[hybrid DFT (HSE06)] rhombohedral ordered AlP0.6As0.2Sb0.2 (R3m, #160), (11-20) face, film 4.0 angstroms in thickness: calculated band gap = 2.61 eV
[r²SCAN+SOC] tetragonal ordered W0.25Mo0.75Ge1.25Si0.75 (P4mm, #99), neutral tungsten vacancy (V_W), 48-atom supercell: density of states within about 0.4 eV of the Fermi level = 0.206 states/eV per atom
[PET-OMat-S (machine-learned potential)] tetragonal ordered Cd0.5Zn0.5SiAs2 (I-4, #82), substitutional gold on the zinc site (Au_Zn), 1 in every 8 substituted: substitution energy = 0.80 eV
[Stillinger-Weber (force field)] monoclinic ordered Cd0.8Hg0.2S0.4Te0.2Se0.4 (Cm, #8): volume = 27.7 Å³/atom
[DFT (r2SCAN)] orthorhombic Ni5Al3 intermetallic (Pbam, #55), (100) face, film 4.9 angstroms in thickness: work function = 4.51 eV
[rVV10] monoclinic CdSbO2F (P21/m, #11), ultrathin sheet, 1L: ionization energy = 6.36 eV
[DFT-PBEsol] Cr5MnRh6 (Cmmm), (010) surface, 16.9 Å film (remark: not the ground state; doubtful): work function = 4.76 eV
[PBEsol+DMFT] V (Pm-3n): largest lasting moment of a d shell in the paramagnet = 0.315 μB, largest instantaneous moment of a d shell = 1.947 μB, mass enhancement of the quasiparticles = 1.329
[hybrid DFT (HSE06)] monoclinic ordered In0.4Al0.6As0.4Sb0.6 (Cm, #8), substitutional silicon on the arsenic site (Si_As) (next to 1 Al and 3 In), 1 in every 6 substituted (remark: doubtful: it includes the strain energy of another functional's geometry): substitution energy = 2.04 eV
[SevenNet-l3i5 (machine-learned potential)] orthorhombic ordered Co2HfSi0.5Ge1.5 (Amm2, #38): transverse speed of sound in a polycrystal = 2.019 km/s, elastic Debye temperature = 279.8 K
[MS1] hexagonal lithium barium antimonide (LiBaSb) (P63/mmc, #194): calculated widest gap near the Fermi level = 1.084 eV, calculated gap between filled and empty levels = 1.084 eV
[SevenNet-l3i5+D3(BJ) (machine-learned potential)] Ga6Se5S (Cm) (remark: without LO-TO splitting): highest zone-center phonon frequency = 296 cm-1
[DFT (r2SCAN)] monoclinic Ga3Al4PAs6 (Cm, #8), substitutional cadmium on the gallium site (Cd_Ga) (next to 2 As and 2 P), 1 in every 6 substituted: lattice constant a = 13.29 Å, lattice constant b = 3.992 Å, lattice constant c = 12.09 Å, mean distance from the doped site to its 4 nearest neighbours = 2.582 Å, change in volume per atom = 1.508 %
[PBEsol+DMFT] orthorhombic ordered TiAuAl0.5In0.5 (Amm2, #38): largest lasting moment of a d shell in the paramagnet = 0.480 μB, largest instantaneous moment of a d shell = 1.738 μB, mass enhancement of the quasiparticles = 1.388
[DFT-PBEsol] orthorhombic hafnium niobium carbide (HfNb3C4) (Cmmm, #65), substitutional titanium on the niobium site (Ti_Nb) (site 1 of 2), 1 in every 12 substituted: substitution energy = -0.62 eV
[PBEsol+DMFT] TiMnIrZn intermetallic, film, in (110) orientation,, ca. 8 Å thick, outermost titanium exchanged for hafnium: calculated band gap = 0.00 eV
[rVV10] cubic Ta3Ir intermetallic (Pm-3n, #223), substitutional platinum on the iridium site (Pt_Ir), 1 in every 8 substituted (remark: doubtful: it includes the strain energy of another functional's geometry): substitution energy = 0.20 eV
[PBEsol+U] trigonal indium zinc vanadium fluoride (InZnVF6) (P312, #149), (11-20) face, film 10.7 angstroms in thickness: ionization energy = 5.83 eV
[MS0] tetragonal WNi2Cu intermetallic (P4/mmm, #123), (110) face, film 3.8 angstroms in thickness (remark: doubtful: it includes the strain energy of another functional's geometry): surface energy = 2.62 J/m2
[DFT-PBEsol] ytterbium copper silicide (YbCu2Si2), film, in (100) orientation,, around 8 Å in thickness (remark: doubtful): density of states within about 0.2 eV of the Fermi level = 1.193 states/eV per atom
[r²SCAN+D3(BJ)] trigonal ordered HfS0.25Se1.25Te0.5 (P3m1, #156): density of states within about 0.4 eV of the Fermi level = 0.170 states/eV per atom
[DFT (r2SCAN)] Cr3C2 (Cmcm), In substituting for Cr (site 1 of 2), 1 in 18: substitution energy = 4.37 eV
[DFT (r2SCAN)] K2NiF4-type Ba2ZrO4, substitutional cobalt on the zirconium site (Co_Zr), 1 in every 5 substituted: lattice constant a = 4.154 Å, lattice constant c = 13.43 Å, mean distance from the doped site to its 6 nearest neighbours = 2.002 Å, change in volume per atom = -2.325 %
[DFT (r2SCAN)] trigonal ordered Cd0.25Zn0.75S0.625Se0.375 (P3m1, #156), neutral interstitial zinc (Zn_i), 48-atom supercell (remark: doubtful: the cells may differ in a second way, such as a distortion that only some of them made, so their differences needn't come from the stated change): calculated widest gap near the Fermi level = 1.246 eV, calculated gap between filled and empty levels = 0.000 eV